First-principles data

La2PdZn2 [C2/m, monoclinic] | r²SCAN | elastic constant (C46): 5.1 GPa
CuInZrTe2Se [Cmcm, orthorhombic] | r²SCAN+rVV10 | volume: 25 Å³/atom
Pb3Bi2S6 [C2/m, monoclinic] | r²SCAN+rVV10 | elastic constant (C46): 0.5 GPa
Sr4Mg3F14 [P-62m, hexagonal] | r²SCAN | energy above hull: 25 meV/atom | cohesive energy: 5.21 eV/atom | density: 4.14 g/cm³
La4NS3 [I4/mmm, tetragonal] | r²SCAN | energy of formation: -2.1 eV/atom
La8AsP3Te4 [R-3m, rhombohedral] | r²SCAN+rVV10 | nearest neighbours (La–P): 2.99 Å | nearest neighbours (La–As): 3.03 Å | nearest neighbours (La–Te): 3.25 Å
Fr2RbF3 [Immm] | r²SCAN | electron density of states mass: 0.37 m_e | effective density of conduction states at 300 K: 5.7e+18 per cm³ | distance to the next conduction band: 1.67 eV | hole mass: 2.0 m_e | hole density of states mass: 6.5 m_e | effective density of valence states at 300 K: 4.2e+20 per cm³
Cs2RbCrH6 [Fm-3m, cubic] | r²SCAN | mean electron mass: 0.79 m_e